Simulation summary

Crystal; Space group; Case; Functional; Remark; Result
gas-phase dissociative electron attachment e⁻ + Mg(OH)(OMe) → Mg(OH) + OCH3⁻; -; -; B2GP-PLYP-D3(BJ)//ωB97X-D3(BJ); not checked against measurements; thermochemical threshold E_th(0 K) 2.55 eV
amorphous In-Ga-O with In:Ga = 3:1; -; "Ga atom (neighbours O at 1.81, 1.82, 1.83 and 1.93 Å; nearest metal Ga at 3.05 Å; 2.53 Å from the defect) at interstitial H (charge +1; as a hydroxyl; nearest metals Ga at 2.5 Å, In at 2.7 Å, Ga at 2.9 Å, Ga at 3.2 Å and In at 3.2 Å)"; DFT-r2SCAN; "not checked against measurements; a learned potential made the glass; without the cell's charged background, about 0.2 eV higher per unit of positive charge; with the core hole its sign may differ"; "initial-state Ga 1s core-level shift (CLS) from the mean Ga binding energy in the defect-free film 0.11 eV; change in the atom's initial-state Ga 1s binding energy on introducing the defect 0.50 eV"
CH3NC(CH3)N* ⟶ CH3CNCH3* + N* dissociation on the mixed Ru/Si-terminated (110) facet of RuSi (CsCl type); -; -; harmonic transition-state theory on rev-vdW-DF2; this method missed its lab check on barriers; "log10 k_f(200 °C) in s⁻¹ 6.7; log10 k_f(300 °C) in s⁻¹ 7.6; log10 k_f(400 °C) in s⁻¹ 8.3; lg(k_rev/s⁻¹) at 300 °C, site-normalised, unit coverages 8.7"
amorphous SiO2 film surface with an areal OH density of 4.1/nm²; -; "reaction C11H19O2* + H2 → Hthd + H* at a full inhibitor layer of 2,2,6,6-tetramethyl-3,5-heptanedione (enol) (bound by Hthd + OH* → C11H19O2* + H2O; 1.4 per nm²), surface cell area 1.45 nm², p = 10 Pa"; transition-state theory on optB88-vdW//r2SCAN+rVV10; "r2SCAN+rVV10 missed its lab check on layers' densities and losses; one patch of a glass that a learned potential made; the loss may only thin the layer; the reference surface relaxed to a lower form; the slab has a lower form"; "log₁₀ of the net reaction rate per surface site (s⁻¹) at 150 °C, side reactions ignored -20.7; log₁₀ of the net reaction rate per surface site (s⁻¹) at 250 °C, side reactions ignored -16.3; log₁₀ of the net reaction rate per surface site (s⁻¹) at 350 °C, side reactions ignored -13.3; log₁₀ of the net reaction rate per surface site (s⁻¹) at 450 °C, side reactions ignored -11.2"
gas-phase dissociative electron attachment e⁻ + CH2FCH=CH2 → C2H3 + CH2F⁻; -; parent molecule: 3-fluoropropene; r2SCAN-D4//ωB97X-D3(BJ); not checked against measurements; thermochemical threshold E_th(0 K) 3.99 eV
Mg-substituted ZnO in the zinc blende structure, with a Mg cation site fraction of 50%; -; cell and ions relaxed to zero stress, single Zn24Mg24O48 SQS cell; r2SCAN+rVV10; not checked against measurements; lattice parameter a 4.543 Å
the gas-phase dissociative ionization e⁻ + InMe2Br → InMe2⁺ + Br + 2 e⁻; -; -; B2GP-PLYP-D3(BJ)//ωB97X-D3(BJ); not checked against measurements; thermochemical threshold E_th(0 K) 9.60 eV
polar orthorhombic (Pca21) ZrO2 with Ge on 3.12% of the cation sites; -; stress-free, one quasi-random Zr31GeO64 cell, lowest unconstrained path found for polarization reversal in 32 formula units; DFT-PBEsol; not checked against measurements; polarization switching barrier 19.9 meV per formula unit
gas-phase oxidative addition of SiH2Cl2 to IrCl(CO)2 to form Ir(SiH2Cl)Cl2(CO)2; -; -; PBE0-D3(BJ)//ωB97X-D3(BJ); the same calculation in ωB97M-V missed its lab check on activation energies; singlet TS enthalpy relative to isolated reactants (T = 298 K) -40.8 kJ mol⁻¹
gas-phase reaction Ti(MeCp)(OH)3 → Ti(MeCp)(OH)2 + OH; -; -; ωB97M(2)//PBE0-D3(BJ); not checked against measurements; bond dissociation enthalpy (BDE) at 298 K 401.1 kJ mol⁻¹
interstitial Ni impurity in hydrogenated silicon nitride dielectric (amorphous SiN:H, [H] = 20 at.%); -; net charge -1, Fermi energy at midgap, cell average over ground-state sites; r2SCAN+rVV10 on r2SCAN geometries; "not checked against measurements; the glass is a bond-switching model; the guest binds to a flaw of the glass in some cells"; "solution energy relative to bulk Ni 1.75 eV; solution energy with a gas-phase Ni atom as reference -3.10 eV"
In⁺ + OH + 2e⁻ product channel in the electron ionization of gas-phase In(OH); -; -; CCSD(T)//ωB97X-D3(BJ); not checked against measurements; thermochemical threshold E_th(0 K) 9.80 eV
fcc Ir(100) with 0.25 ML of Ir adatoms on random lattice sites; -; sample-averaged (N = 2), 118 Å² surface area per cell; DFT-r2SCAN; not checked against measurements; "k∥-conserving fraction of electron reflection 0.41; R_inter (fraction of electrons reflected into another band) 0.41"
non-crystalline InGaZnO4; -; "In atom (bonded to 5 O; 3.93 Å from the defect) at interstitial H (charge -1; as a hydroxyl; nearest metals Ga at 2.4 Å, Zn at 2.7 Å, In at 2.7 Å, Ga at 2.9 Å and Ga at 3.0 Å)"; DFT-r2SCAN; "not checked against measurements; a learned potential made the glass; metals trap two of the electrons, and in HSE06 such forms are almost never as stable as charge +1; includes a lasting rearrangement of the glass; without the cell's charged background, about 0.2 eV higher per unit of positive charge; with the core hole its sign may differ"; "initial-state In 1s core-level shift (CLS) from the mean In binding energy in the defect-free film 0.15 eV; change in the atom's initial-state In 1s binding energy on introducing the defect 0.04 eV"
Si–Si bond hydrolysis by liquid water at the (100)-like SiH2-Si edge site of the H-terminated Si10 cage cluster; -; in neat water with 3 additional explicit waters, direct route without adduct formation; ωB97M-V/C-PCM//B3LYP-D4; "this method missed its lab check; the change with temperature is unreliable; rough, as its top isn't a saddle"; "log10 k (Eyring, per bond, k in s⁻¹, 80 °C, pure water) -8.3; log10 k (Eyring, per bond, k in s⁻¹, 160 °C, pure water) -5.9"
Si-N bond breaking by acid hydrolysis (H3O⁺ in water, Si3N4 cluster model SiF3-N(SiH3)2); -; associative pathway, 3 additional explicit waters, etchant concentration 1 mol/L; PBE0-D3(BJ)/SMD//B3LYP-D4; this method missed its lab check; "fourth transition-state free energy with respect to infinitely separated reactants (silicon–nitrogen bond cleavage, 25 °C) 39.9 kJ mol⁻¹; ΔG(separated reactants → product complex) at 25 °C 4.2 kJ mol⁻¹"
wurtzite Al0.75Sc0.25N doped with Ge (12.5% of cation sites), charge-compensated by cation vacancies (4.17% of cation sites); -; cell and ions relaxed to zero stress, single Al28Sc12Ge6N48 SQS cell; DFT-PBEsol; not checked against measurements; "lattice parameter a 3.242 Å; lattice parameter c 4.994 Å"
ZrB2; P6/mmm; AlB2-type structure, in shear on (0001) along [2-1-10], other stresses relaxed; RPBE; -; "shear stress (true) at 1.4% applied shear strain 3.38 GPa; shear stress (true) at 3.5% applied shear strain 8.38 GPa; shear stress (true) at 7% applied shear strain 16.3 GPa; shear stress (true) at 10.5% applied shear strain 23.5 GPa; shear stress (true) at 14% applied shear strain 29.4 GPa; shear stress (true) at 17.5% applied shear strain 34.2 GPa"
H2O adsorbed on Si-terminated tetragonal WSi2(112); -; -; r2SCAN+rVV10//rev-vdW-DF2; the same calculation in rev-vdW-DF2 missed its lab check; surface binding energy of the adsorbate, E_b (negative if bound) -0.59 eV
amorphous In-Zn oxide (In:Zn = 1:1); -; "O atom (bonded to 3 In and 1 Zn; 3.21 Å from the defect) at an O vacancy (charge +2; the missing O was bonded to 4 In; nearest metals In at 2.1 Å, In at 2.3 Å, In at 2.3 Å, In at 2.6 Å and Zn at 3.0 Å)"; DFT-r2SCAN; "not checked against measurements; a learned potential made the glass; without the cell's charged background, about 0.2 eV higher per unit of positive charge; with the core hole its sign may differ"; "initial-state O 1s core-level shift (CLS) from the mean O binding energy in the defect-free film 0.19 eV; change in the atom's initial-state O 1s binding energy on introducing the defect -0.30 eV"
first intermediate in the aqueous cleavage of the Si-N bond of SiCl(OH)2-NHSiH3 (a cluster model of nitride with leftover Cl) by water (helped by H3PO4); -; "3 further explicit waters, etchant at 1 mol/L, associative path; at this point: adduct"; ωB97M-V/SMD//B3LYP-D4; -; "Si–N(leaving group) Wiberg bond index 0.71; q_IAO(central Si) 1.75 e; charge of the departing N atom in the intrinsic atomic orbital basis -1.16 e"
interstitial H in amorphous In-Ga-Zn-O with an In:Ga:Zn atomic ratio of 1:1:4; -; -; HSE06 (relaxed in HSE06); "a learned potential made the glass; not checked against measurements; the RPA puts such levels lower in energy; some of its traps are shallow in r2SCAN, and may ionise in a larger cell"; σ[ε(+1/-1)] over samples, each charge at its lowest-energy site 0.28 eV
interstitial H in amorphous In-Ga-Zn oxide (In:Ga:Zn = 2:1:3); -; 162-atom sample no. 2; DD-PBE0; "a learned potential made the glass; the activation energy is too high, to judge by measurements"; long-range migration barrier from the lowest-energy site, charge state +1 1.23 eV
N on O's site in amorphous In-Ga-Zn oxide (In:Ga:Zn = 3:1:2); -; at an O site originally bonded to Ga at 1.85 Å, Zn at 2.02 Å, Zn at 2.05 Å, In at 2.11 Å; DFT-r2SCAN; "a learned potential made the glass; not checked against measurements, and a related check on crystals missed; one site in one model; includes a lasting rearrangement of the glass"; trap level E_t − E_v (+/-) 0.82 eV